Crystal & Space group & System & Functional & Remark & Result \\
\hline
amorphous InGaZnO4 & - & Zn atom (bonded to 4 O and 1 H; to 4 O without the defect; 1.99 Å from the defect) at interstitial H (charge -1; as H on metal; nearest metals In at 1.8 Å, Zn at 2.0 Å, Ga at 2.9 Å, Ga at 3.0 Å and Ga at 3.2 Å) & LAK on r²SCAN geometries & such values missed their lab check; a learned potential made the glass; usually not the lowest form at this charge; includes a lasting rearrangement of the glass & ⁶⁷Zn quadrupolar coupling constant C_Q 22.1 MHz \\
elementary step HCHO* + * → CH2* + O* on Mo5Si3(110) with Si termination & - & - & RPBE//rev-vdW-DF2 & not checked against measurements & reaction energy relative to isolated adsorbed species, without coadsorbate interactions -1.13 eV \\
β-Si3N4(0001) with 6.0 OH and 6.0 NH per nm² & - & MoOF4 adsorbed, 1.50 nm² cell, gas at 10 Pa & transition-state theory on ωB97M-V//r²SCAN+rVV10 & not checked against measurements; includes a surface proton's move; the slab has a lower form & common logarithm of the fraction of sites occupied by the intact molecule at equilibrium at 250 °C, disregarding reactions -2.6 \\
one Xe atom on free-standing monolayer h-BN with a ten-atom hole (two fused rings) whose 8 rim atoms each carry one H & - & the relaxed defect's two sides differ, and one is called the upper & RPBE-D3(0) on r²SCAN+rVV10 geometries & r2SCAN+rVV10 missed its lab check on the few such cases measured; partly strain, at r2SCAN+rVV10's lattice constant & energy at the translocation transition state relative to the isolated gas species and membrane 0.26 eV; barrier to pass through the sheet from its physisorption well on the upper side 0.41 eV \\
amorphous ternary oxide containing indium and gallium in a mole ratio of 3 to 1 & - & In atom (bonded to 6 O at 2.13 to 2.34 Å), non-defective cell, melt-quench realization 3 & r²SCAN with semicore states & such values missed their lab check, which had only other elements; a learned potential made the glass & C_Q(¹¹⁵In) 227 MHz \\
2H-tungsten diselenide & - & C dopant on a Se site, at the chemical-potential limit giving the lowest formation energy, Δμ(C) = 0 eV, Δμ(Se) = -0.72 eV (elemental references) & r²SCAN+rVV10 with HSE06 band edges & the defect may not keep this charge in a larger cell; not checked against measurements & formation energy at the VBM for charge state -2 5.14 eV \\
a-Ta2O5 with a surface OH coverage of 4.7 per nm² & - & tetrakis(ethylmethylamido)hafnium adsorbed, lateral cell area: 1.27 nm² & transition-state theory on HSE06-D3(BJ)//r²SCAN+rVV10 & not checked against measurements; crowded by its periodic images; one patch of a glass that a learned potential made; the slab has a lower form & Arrhenius E_a for molecular desorption at 250 °C 2.09 eV; log10 of the rate constant for non-dissociative desorption in s⁻¹ at 150 °C -2.7; log10 of the rate constant for non-dissociative desorption in s⁻¹ at 250 °C 2.1; log10 of the rate constant for non-dissociative desorption in s⁻¹ at 350 °C 5.3; log10 of the rate constant for non-dissociative desorption in s⁻¹ at 450 °C 7.6 \\
Al(CH3)2Cl + SiF2 → Al(SiF2CH3)(CH3)Cl (insertion, gas phase) & - & - & ωB97X-D3(BJ) & - & product Al-C distance for the bond that was broken 3.68 Å; Mayer bond order of the broken Al-C bond in the product 0.00; Al–Si internuclear separation for the product's new bond 2.45 Å; product Mayer bond order for the newly created Al–Si bond 0.89; Si–C internuclear separation for the product's new bond 1.85 Å; product Mayer bond order for the newly created Si–C bond 1.13 \\
amorphous mixed oxide of indium, gallium and zinc in the atomic proportions 1:3:2 & - & O atom (bonded to 3 Ga and 1 Zn at 1.85 to 2.34 Å), non-defective cell, melt-quench realization 1 & LAK on r²SCAN geometries & such values missed their lab check; a learned potential made the glass & ¹⁷O quadrupole coupling C_Q (eQV_zz/h) -3.72 MHz \\
HZO & Pc, no. 7 & Zr vacancy defect, polar orthorhombic phase, Hf and Zr in alternate (001) planes, charge -1, spin 1/2, about C1 symmetry, nucleus: Zr with 7 O at 2.09 to 2.32 Å, 2.98 Å from the atom with the most spin & r²SCAN on HSE06 geometries & the state is in doubt & ⁹¹Zr nuclear quadrupole coupling constant (NQCC) -35.6 MHz; Voronoi spin population of the atom 0.007 electrons \\
clean (001) surface of C54-type TiSi2 & - & reaction HfCl4 → HfCl4* (between the inhibitors) at a full inhibitor layer of (dimethylamino)trimethylsilane (bound by SiMe3(NMe2) → SiC3H9* + C2H6N*; 1.3 per nm²), lateral cell area: 1.57 nm² & r²SCAN+rVV10 & not checked against measurements; the inhibitors move aside, over an unknown barrier; the slab has a lower form; the top may be a constrained point on the way into the layer & transition-state energy relative to the separated reactants -0.64 eV; activation barrier from the adsorbed state 0.02 eV \\
bare Si(001)-2×1 & - & band of the Si-H stretch of SiH3 bonded to Si (the higher in wavenumber of 2 such; one mode per cell) at the reacting site after the step Si2H6(g) → Si2H5* + H* (at the two atoms of one dimer (bare Si and bare C)), lateral cell size 2.4 nm² & PBEsol & the product may have lower forms & d_avg of the bonds involved in the stretching mode 1.503 Å \\
otherwise H-covered 4H-SiC(000-1) with bilayer steps & - & reaction SiHCl(g) → SiHCl* (addition to dangling bonds; the Si atom bridges the two sites) at an atom of a step's edge and the lower terrace's nearest (bare Si and bare C), 2.62 nm² cell & r²SCAN+rVV10 & not checked against measurements & reaction energy relative to the separated reactants -4.93 eV \\
hydroxylated α-Al2O3(0001) slab bearing 15.3 bridging OH per square nanometer of surface & - & band of the O-H stretch of OH bonded to two Al (the higher in wavenumber of 2 such; 3 modes per cell) at the reacting site before the step O-H* + SiMe3(NMe2) → O-SiMe3* + HNMe2, lateral cell size 1.4 nm² & PBEsol & such values missed their lab check in r2SCAN+rVV10 & intensity-weighted centroid of the harmonic frequencies 3757 cm^-1 \\
am-Ga2O3 & - & Ga atom (bonded to 4 O; 2.96 Å from the defect) at an O vacancy (charge +2; the missing O was bonded to 2 Ga; nearest metals Ga at 2.4 Å, Ga at 2.7 Å, Ga at 3.0 Å, Ga at 3.3 Å and Ga at 3.5 Å) & r2SCAN & not checked against measurements; a learned potential made the glass; without the cell's charged background, about 0.2 eV higher per unit of positive charge; with the core hole its sign may differ & Ga 1s XPS binding energy shift (initial-state approximation) referenced to the mean of all Ga sites in the defect-free film 0.31 eV; initial-state chemical shift of the Ga 1s XPS binding energy from the same atom's defect-free value 0.32 eV \\
Ir(CH2CHCH2)(CO)3 + Si2H6 → IrH(CO)3 + CH2CHCH2SiH2SiH3 (gas-phase ligand exchange) & - & - & r²SCAN-D4//ωB97X-D3(BJ) & not checked against measurements & enthalpy of reaction at 298 K 20.1 kJ mol⁻¹ \\
bare Ru(0001) versus amorphous Si3N4 with surface densities of 4.3 nm⁻² NH2 and 4.3 nm⁻² NH & - & initial uptake of tetrakis(dimethylamido)titanium after the inhibitor (dimethylamino)trimethylsilane (100 Pa; a layer with a one-molecule gap in each cell wherever it stays), precursor pressure of 10 Pa & transition-state theory on optB88-vdW//r²SCAN+rVV10 (no better than guessing on published processes) & r2SCAN+rVV10 missed its lab check on sticking probabilities; first steps on ideal surfaces, not a film's selectivity; one patch of a glass that a learned potential made; the slab has a lower form; this approach missed its lab check on selectivity; uptake on Ru(0001) may be too high & log10[uptake rate on Ru(0001) / uptake rate on Si3N4] at 150 °C 1.1; log10[uptake rate on Ru(0001) / uptake rate on Si3N4] at 250 °C 2.4; log10[uptake rate on Ru(0001) / uptake rate on Si3N4] at 350 °C 3.3 \\
an extra In atom in hydrogenated amorphous silicon nitride (SiN:H) with 20% H & - & charge +1, Fermi level at mid-gap, mean over cells' lowest sites & PBEsol on r²SCAN geometries & not checked against measurements; the glass is a bond-switching model; the guest binds to a flaw of the glass in some cells & insertion energy relative to bulk In 1.27 eV; solution energy relative to an isolated In atom -1.46 eV \\
CH3C(C)CH_ads on tungsten (110) & - & - & rev-vdW-DF2 & - & shortest C-W distance (adsorbate C, surface W) 2.00 Å; maximum C-C bond length within the adsorbate 1.50 Å; maximum C-H bond length within the adsorbate 1.11 Å \\
cobalt & P6_3/mmc, no. 194 & free-standing (0001) nanofilm (thickness 0.79 nm), thickness of 4 atomic planes & PBEsol & - & relaxed interlayer distance between layers 1 and 2 from the top 1.917 Å; relaxed interlayer distance between layers 2 and 3 from the top 2.041 Å; relaxed interlayer distance between layers 3 and 4 from the top 1.917 Å \\
gas-phase protolysis Ir(MeCp)(cod) + HCl → Ir(cod)Cl + MeCpH & - & MeCpH: 1-methylcyclopentadiene, cod: 1,5-cyclooctadiene & PW6B95-D3(BJ)//ωB97X-D3(BJ) & the same calculation in ωB97M-V missed its lab check on transition metals' reaction enthalpies & enthalpy of reaction at 298 K 101.6 kJ mol⁻¹ \\
vacuum-separated ZrO2 (110) slab containing 6 cation planes and constructed from the tetragonal structure (space group P42/nmc) & - & orientation given for a 3.6 × 3.6 × 5.2 Å bulk cell, each surface carrying 2 adsorbed HCl per 26 Å² & r²SCAN+rVV10 & not checked against measurements; it may have no barrier to the lower form; only metastable & tensile surface stress along the 5.08 Å in-plane lattice vector (compression negative) -2.29 N/m; surface stress τ transverse to the 5.08 Å unit-cell edge (τ > 0 tensile) 0.32 N/m; magnitude of the surface stress f_xy (x along the 5.08 Å cell edge) 0.02 N/m \\
Ta(NH2)(HF)(ads) → Ta(NH2)(ads) + HF(ads) on ε-TaN(10-11) (N termination) & - & - & RPBE//rev-vdW-DF2 & freeing the products takes more than this barrier; a reactant or product has no intact minimum & activation energy from the adsorbed reactant 0.13 eV \\
cuprous oxide & Pn-3m, no. 224 & complex formed by the H interstitial and a N dopant on an O site, in the q = 0 charge state & r2SCAN & - & Bader effective charge of an individual Cu atom at a distance of 3.3 Å from the defect center 0.56 e; 2-atom average of the O net atomic charge (Bader) at 3.5 Å from the defect center -1.11 e; Bader effective charge of an individual O atom at a distance of 3.6 Å from the defect center -1.10 e; Bader effective charge of an individual Cu atom at a distance of 3.6 Å from the defect center 0.55 e; Bader effective charge of an individual Cu atom at a distance of 3.7 Å from the defect center 0.55 e; 2-atom average of the Cu net atomic charge (Bader) at 4.0 Å from the defect center 0.55 e \\
a free-standing (112) film of 8 cation layers cut from tetragonal (P42/nmc) HfO2 & - & indexed on a 3.6 × 3.6 × 5.2 Å cell, with 1 H2O taken up on each face per 36 Å² cell & LDA on r²SCAN+rVV10 geometries & not checked against measurements; it may have no barrier to the lower form; only metastable & excess energy over the bulk monoclinic (P21/c) polymorph and free H2O molecules at 0 K 328.7 meV per cation \\
amorphous ternary oxide containing indium and zinc in a mole ratio of 5 to 1 & - & In atom (bonded to 5 O; 3.39 Å from the defect) at an O vacancy (charge 0; the missing O was bonded to 3 In; nearest metals In at 1.9 Å, In at 2.5 Å, In at 2.5 Å, In at 3.1 Å and In at 3.3 Å) & HSE06 on r²SCAN geometries & such values missed their lab check, which had only other elements; a learned potential made the glass; it may ionize in a larger cell & C_Q(¹¹⁵In) -218 MHz \\
wurtzite Ga0.75Sc0.25N alloyed with Al at 50% of the cation sites & - & 0 GPa, Al24Sc12Ga12N48 quasirandom supercell, single configuration & r2SCAN & - & a-axis length 3.240 Å; lattice constant c 5.077 Å \\
the reaction AlCpI* → Al(Cp)* + I* on Al/Rh-terminated RhAl(110) & - & - & optB88-vdW//rev-vdW-DF2 & this method puts whole depositions too far uphill & reaction energy relative to isolated adsorbed species, without coadsorbate interactions -0.66 eV \\
monoclinic-phase HfO2(001) capacitor with TaN(001) electrodes & - & O atom (bonded to 2 Hf at 1.98 to 2.19 Å and 1 Ta at 2.09 Å; 3.0 Å from the defect's centre; 2.0 Å into the monoclinic HfO2(001) from the electrode's outer plane) at O on N's site (in the electrode's outer plane) in a stack & LAK ΔSCF on r²SCAN geometries & atoms' shifts narrowly missed their lab check; one small model of the interface; the stack has a lower, rebuilt form; the shift's zero is unsure by a few tenths of an eV & binding-energy shift of the O 1s photoelectron line from its mean position in defect-free m-HfO2(001) at 3–5.5 Å from the metal -0.22 eV \\
interstitial H at the asymmetric 70° grain boundary (10 -6 -4 1)/(8 -6 -2 -9) in hcp Ru & - & site ranked 14 of 112 from the most stable by a learned potential, 0.99 solute atoms per nm² & LAK + Landauer transport & the same calculation in r2SCAN missed its lab check on pure metals' clean boundaries & excess specific resistance relative to the clean boundary 0.011 fΩ m²; area-specific resistance 0.776 fΩ m²; mean electron reflectivity seen from the (10 -6 -4 1) grain 52.2 %; mean electron reflectivity seen from the (8 -6 -2 -9) grain 57.9 %; area-normalized Landauer conductance 0.7098 ×10¹⁵ S/m² \\
Nb–Au pair (neutral atoms, isolated) & - & unrestricted formalism, lowest electronic state obtained & scalar-relativistic MP2 & unlike r2SCAN's & difference between the numbers of majority- and minority-spin electrons at 0.35 Å 0.00 \\
BaTaSe3 & P63/mmc & r2SCAN structure & r2SCAN & without dispersion, so weakly bound layers or chains may lie too far apart & average carrier speed at the Fermi level 5.17 ×10⁵ m/s \\